Compound	Case	Method	Remark	Outward E$_{kin}$ of Si(CH$_{3}$)$_{3}$ after escape (estimate for 9.128 eV recoil) [eV]
α-cristobalite SiO$_{2}$(101) with 2.4 OSiMe3 and 2.4 OH per nm²	recoil ejection of Si(CH3)3 from the surface, kick along the outward normal to the group Si(CH3)3 as a whole, which has 1 Si-O bond to the surface and whose Si lies 2.25 Å below the highest atom, 1.63 nm² cell at 0 K	r²SCAN molecular dynamics	not checked against measurements	1.06